K2NbCl4F2 (C2/m)
functional: r2SCAN+rVV10
net moment: 0.00 μB/atom

Na3RhO4 (P2/c)
functional: r2SCAN
net moment: 0.00 μB/atom

Na2Cr2SbS6 (C2/m)
functional: r2SCAN
net moment: 0.45 μB/atom

L12 Ni3Pt (Pm-3m)
functional: r2SCAN
net moment: 0.71 μB/atom
lab value: saturation moment per atom = 0.38 μB (Cu3Au type (L1_2), ordered, annealed, ordered; extrapolated to 0 K)

MnPd11 (Immm)
functional: r2SCAN
net moment: 0.68 μB/atom

NbVO4 (P21/c)
functional: r2SCAN+U
net moment: 0.33 μB/atom

CeCrOS2 (C2/m)
functional: r2SCAN
net moment: 0.80 μB/atom

CsTcHBr6 (P-1)
functional: r2SCAN+rVV10
net moment: 0.00 μB/atom